Computed values

Cs₂NaLaF₆ (space group I4/m) by r²SCAN -> formation energy -3.5 eV/atom
Au₅Zn₄Pb (space group P4/mmm) by r²SCAN -> formation energy -0.2 eV/atom
CoNi₄Au₃ (space group Cmmm) by PET-OMat-S (machine-learned potential) -> formation energy 0.1 eV/atom
Ti₂TaNbCo₁₂ (space group P4/mmm) by MS1 (remark: doubtful: it includes the strain energy of another functional's geometry) -> formation energy -0.3 eV/atom
LaFeSn₂ (space group Cmcm) by PBEsol -> formation energy -0.4 eV/atom
Sn₃Ge₅Se₂Te₆ (space group Cm) by WC (remark: doubtful: it includes the strain energy of another functional's geometry) -> formation energy -0.2 eV/atom
Nb₂WCo₄Ag (space group Pmmm) by r²SCAN -> formation energy 0.3 eV/atom
Mn₄CuAgGa₂ (space group Pm) by HSE06 (remark: doubtful: the run may have ended in a false, metastable or unconverged electronic or spin state) -> formation energy 1.0 eV/atom
LaGeTeO6 (space group P312) by PBEsol -> formation energy -2.0 eV/atom
KBiSn₂O₆ (space group R3) by PBEsol -> formation energy -1.6 eV/atom
Nb₂CrAg (space group P4/mmm) by WC (remark: doubtful: it includes the strain energy of another functional's geometry) -> formation energy 0.2 eV/atom
V₃Al (space group Cmcm) by r²SCAN -> formation energy -0.2 eV/atom
Hf₂TaPtS₈ (space group P3m1) by rVV10 -> formation energy -1.2 eV/atom
NbSn₂S₆ (space group P3̄1m) by rev-vdW-DF2 -> formation energy -0.7 eV/atom
In7AsSb6 (space group I-4m2) by PBEsol -> formation energy -0.1 eV/atom
Cs₂SrZn₂S₄ (space group C2/m) by vdW-DF2 -> formation energy -1.6 eV/atom
Ag₄SnBi (space group F4̄3m) by HSE06 -> formation energy 0.1 eV/atom
Zr₄TiAl₃ (space group Fmmm) by r²SCAN -> formation energy -0.4 eV/atom
NiPt₃Te₄ (space group Fmmm) by SevenNet-l3i5 (machine-learned potential) -> formation energy -0.2 eV/atom
Cr₃Sn (space group Pm3̄n) by LAK -> formation energy 0.8 eV/atom
Ti₂TaGe₃ (space group Cmmm) by r²SCAN -> formation energy -0.4 eV/atom
Ta₃Pd₂ (space group I4/mmm) by r²SCAN -> formation energy -0.3 eV/atom
Mn₃Pt₂PdNi₂ (space group Pmmm) by r²SCAN (remark: doubtful: it includes the strain energy of another functional's geometry) -> formation energy -0.4 eV/atom
TiWAl₆ (space group C2/m) by WC (remark: doubtful: it includes the strain energy of another functional's geometry) -> formation energy -0.3 eV/atom